Calculated properties

In at the Cu(111)/bilayer graphene coincidence interface, most compressed Cu site, substitutional, solute density 1 per 0.66 nm², matching ratio 12:13 surface cells, θ = 16.1°, graphene strain of -1.5% and -1.5% by r2SCAN+rVV10 (remark: not checked against measurements; an idealized interface, with no sites tried inside the graphene) => energy change on moving the solute from a substitutional site in bulk Cu to the segregation site 0.12 eV
Ir in the symmetric tilt Σ3(111)/[1-10] GB of fcc Cu, 1 solute atom per 0.66 nm² by PBEsol (remark: the same calculation in r2SCAN missed its lab check) => segregation energy at the most stable site, relative to a substitutional site in bulk Cu (negative = favorable segregation) 0.05 eV
Hf at the coincidence interface of Cu(111) with Ta-terminated WC-type TaN(0001), substituting for Cu 1.1 Å from the interface plane, one solute atom per 0.66 nm², matched at 4:3 surface cells, rotated by 30°, TaN strained by -0.6% and -0.6% by r²SCAN (remark: not checked against measurements; an idealized interface, with no sites tried inside the TaN) => energy change on moving the solute from a substitutional site in bulk Cu to the segregation site 0.26 eV
Pd at the coincidence-site interface formed by Cu(111) and wurtzite-type AlN(000-1) with N termination, substituting at the most open Cu lattice site, areal density one solute per 0.72 nm², 13:9 cell matching, rotation angle 13.9°, AlN in-plane strains of -2.2% and -2.2% by r²SCAN (remark: not checked against measurements; an idealized interface, with no sites tried inside the AlN; the cell's two interfaces act on each other across the thin layer) => energy change on moving the solute from a substitutional site in bulk Cu to the segregation site 0.52 eV